Computed values

When perovskite BaZrO3 with 1 In for Zr and 1 F for O in 8 formula units (lowest arrangement found, stress-free, space group Pm) is calculated with r²SCAN+rVV10 (remark: not checked against measurements; its symmetry isn't settled), the largest displacement of O from its ideal site is 0.23 Å and the largest displacement of F from its ideal site is 0.19 Å.
We ran r²SCAN+rVV10 on rutile TiO2 with 1 La for Ti and 1 P for Ti in 16 formula units (lowest arrangement found, stress-free, space group P1) (remark: not checked against measurements; the rutile cell is partly reconstructed; the rutile cell can't hold a distortion that may lower it) and found that its largest displacement of O from its ideal site is 0.73 Å.
When perovskite CaTiO$_{3}$ with 6 Ca replaced by Pb in a supercell of 8 formula units (one quasi-random cell, stress-free, space group Pmm2) is calculated with r²SCAN+rVV10 (remark: not checked against measurements; functionals give different forms of the perovskite cell), the largest displacement of O from its ideal site is 0.28 Å.